DFT results

[r2SCAN] O5PTe (No. 62), (0 1 1) surface: surface energy = 0.18 J/m2
[PBEsol] C3CrSc3 (No. 63), (0 0 1) surface, NSP calculation: surface energy = 1.50 J/m2
[r²SCAN+rVV10] AgCuHgS4Si (No. 7), (1 1 0) surface (remark: may be polar): surface energy = 0.42 J/m2
[r²SCAN+rVV10] Fe3Al8 (C2/c), (201) surface: surface energy = 1.74 J/m2
[r²SCAN+rVV10] In4MgNi (No. 63), (1 3 2) surface, NSP calculation (remark: perhaps lowered by a distortion): surface energy = 0.84 J/m2
[r2SCAN] Ga3GeRhY (No. 139), (0 0 1) surface: surface energy = 0.87 J/m2
[r2SCAN] Co4MnTa (No. 216), (3 1 1) surface: surface energy = 2.67 J/m2
[PBEsol] Cu5Ge (No. 155), (0001) surface: surface energy = 1.35 J/m2
[r²SCAN+rVV10] CdIn4Sb4Se (No. 160), (11-20) surface: surface energy = 0.52 J/m2
[r2SCAN] AlAu4Cu5 (No. 2), (2 0 1) surface: surface energy = 1.14 J/m2
[r2SCAN] F6HgMg2 (No. 162), (10-11) surface: surface energy = 0.55 J/m2
[r2SCAN] Mg5Y3 (No. 65), (0 2 1) surface: surface energy = 1.01 J/m2